Computed values

According to r²SCAN, the (2 1 -1) facet of Cu2Os5Hf6Li2Sb6 (C2) (remark: may be polar) has a surface formation energy of 1.56 J/m2.
According to r²SCAN, the (0 0 1) facet of Pd3B (Cmcm) has a surface formation energy of 1.24 J/m2.
At the r²SCAN level, the (2 0 1) facet of La2BaBC2O (Cmcm) shows a surface formation energy of 0.69 J/m2.
According to r²SCAN, the (112) surface of TiAl2Si (P42/mmc) has a surface formation energy of 1.29 J/m2.
According to r2SCAN+rVV10, the (0001) facet of zirconium(IV) telluride (P-3c1) has a surface formation energy of 0.13 J/m2.
According to r²SCAN, the (1 0 -1) facet of rubidium tetraiodozincate (P2_1/m) has a surface formation energy of 0.08 J/m2.
According to r2SCAN+rVV10, the (3 1 1) facet of Bi3KCs6F20 (Fmm2) (remark: may be polar) has a surface formation energy of 0.23 J/m2.
According to r2SCAN+rVV10, the (0001) surface of KTaWMoSe6 (P-6) (remark: may be polar) has a surface formation energy of 0.52 J/m2.